Calculated properties

Q: What does PW91 give for tetragonal Cd2ZnTe3 in I-4m2?
A: The elastic constant C11 is 58.09 GPa and the elastic constant C12 is 17.70 GPa.

Task: estimate the revTPSS result for pyrochlore Bi2Sn2O7 in Fd-3m.
Answer: calculated smallest direct gap 2.951 eV

Q: What does PBEsol give for tetragonal CoCuAl2 in P4/mmm?
A: The elastic constant C13 is 136.3 GPa, the elastic constant C33 is 184.4 GPa, the elastic constant C44 is 124.5 GPa, the Poisson's ratio (Hill average) is 0.289, the longitudinal speed of sound in a polycrystal is 6.580 km/s and the transverse speed of sound in a polycrystal is 3.587 km/s.

Q: What does LDA give for BN in P-6m2 (-1% uniaxial strain along [11-20])?
A: The energy relative to the unstrained cell is 2.386 meV/atom and the uniaxial stress, positive in tension is -9.137 GPa.

Q: What does r2SCAN give for rhombohedral ZrSn3S8 in R-3m (+1.5% isotropic strain within the (0001) plane) (remark: without LO-TO splitting)?
A: The top optical phonon is 330 cm-1.

Q: What does PBEsol give for orthorhombic TaWC2 in Imm2?
A: The density is 14.97 g/cm³, the mean distance to the nearest neighbour is 2.191 Å, the lattice constant a is 2.948 Å, the lattice constant b is 5.706 Å, the lattice constant c is 5.129 Å and the mean distance from the W site to its 6 nearest neighbours is 2.214 Å.

Q: What does PBE+D3(BJ) give for rhombohedral InGaPAs in R3m?
A: The lowest optical phonon at the zone centre (negative if imaginary) is 50.04 cm⁻¹.

Task: estimate the rev-vdW-DF2 result for hexagonal MoReTe4 in P-6m2.
Answer: volume 26 Å³/atom